Simulation summary

Crystal & Space group & Method & Arithmetic mean of the Voigt and Reuss shear moduli [GPa] & Polycrystalline Young's modulus (Hill) [GPa] & ν$_{VRH}$ & Polycrystalline longitudinal elastic wave velocity v$_l$ [km/s] & Shear sound speed (polycrystalline) [km/s] & θ$_D$^el [K] \\
\hline
AlGaSb$_2$O$_8$ & Cm, no. 8 & MACE-MPA-0 (machine-learned potential) & 64.32 & 169.6 & 0.318 & 6.818 & 3.520 & 505.8 \\